Simulation summary

Within r2SCAN meta-GGA, Ga solute at the Σ5(310)[001] STGB in fcc Al (substituting on the most open Al site, one solute atom per 1.01 nm²) (remark: this method missed its lab check) is found to have a segregation energy relative to a substitutional site in bulk Al (negative = favorable segregation) of -0.18 eV.
The 42 In atoms in amorphous In-Ga-Zn oxide (In:Ga:Zn = 3:1:1) (defect-free, quenched sample 7) was studied in r2SCAN meta-GGA (remark: not checked against measurements; a learned potential made the glass), where its initial-state σ(ΔEB) of In 1s across atoms equals 0.30 eV, its lowest initial-state In 1s BE shift relative to the site average equals -0.52 eV and its maximum initial-state In 1s CLS (site BE minus the atoms' mean BE) equals 0.51 eV.
Within r2SCAN meta-GGA, cubic NbC in Fm-3m (in tension along [110], other stresses relaxed) is found to have a min. phonon freq. (7.5% tensile strain, small-supercell q-points, excl. Γ acoustic modes, imaginary if < 0) of 1.28 THz.
gaseous MnCp(CO)(CNMe) (name: carbonyl(cyclopentadienyl)(methyl isocyanide)manganese) was studied in ωB97M-V//ωB97X-D3(BJ) (remark: a ground state's spin is unsure), where its cation energy change on optimisation from the neutral molecule's geometry equals -0.31 eV.